DFT results

Formula & System & Theory & Remark & Initial-state contribution to the Ga 1s binding energy shift from the average over Ga atoms in the defect-free film [eV] & ΔE$_B$(Ga 1s, initial state) with respect to the same site in the defect-free cell [eV] \\
\hline
a-InGaZnO$_4$ & Ga atom (bonded to 5 O; 3.82 Å from the defect) at an O vacancy (charge 0; the missing O was bonded to 3 In and 1 Zn; nearest metals Zn at 1.6 Å, In at 1.6 Å, In at 2.3 Å, In at 2.5 Å and Ga at 3.6 Å) & r²SCAN & not checked against measurements; a learned potential made the glass; with the core hole its sign may differ & 0.15 & 0.13 \\